Simulation summary

| compound | symmetry | method | volume [Å³/atom] |
|---|---|---|---|
| AlCo3 | P-6m2, No. 187 | PET-OMat-S (machine-learned potential) | 11.6 |